DFT results

compound; symmetry; system; functional; result
BaFeO₄; Pnma, #62; -; DFT-r2SCAN; formation enthalpy -1.90 eV atom⁻¹
Ni₇Ga₁₆SeS₃₂(001); C2/m, #12; -; r2SCAN+rVV10; ionization potential 4.39 eV
Th₄Ru₃(321); I4̄3d, #220; -; DFT-r2SCAN; surface energy σ 1.23 J m⁻²
AgZn₁₆Ge₈Si₈As₃₁; P1, #1; -; r2SCANh; theoretical energy band gap 1.14 eV
HfTi₂ZnGa₆Al₂; P4/mmm, #123; -; DFT-r2SCAN; bulk modulus B_0 112 GPa
LuNiSn(210); Pnma, #62; no spin; DFT-r2SCAN; work function 3.81 eV
NiGa₁₆Sn₇O₄₀; P1, #1; -; r2SCANh; theoretical energy band gap 2.59 eV
SnWO4; Pnna; (100) surface; DFT-r2SCAN; surface energy σ 0.37 J m⁻²
K2AcF5; Cmcm; Ba on K's site; r2SCAN, against HSE06's band edges; "E_C − E_D 1.02 eV; depth of the defect's deepest level from the nearer band edge 1.02 eV"
Sr3Ga2As2S2; R-3m; -; DFT-r2SCAN; formation enthalpy -1.51 eV atom⁻¹
Ir2Ga2Al; I4/mmm; -; DFT-r2SCAN; "mass per unit volume 13.00 g/cm3; decomposition energy (negative if stable) 170 meV atom⁻¹; cohesive energy (E_coh) 5.25 eV atom⁻¹; density of states at the Fermi level 0.42 per eV per atom"
KIr4GaAl2Ge; P4/nmm; -; r2SCAN+rVV10; magnetic moment 0.00 Bohr magnetons per atom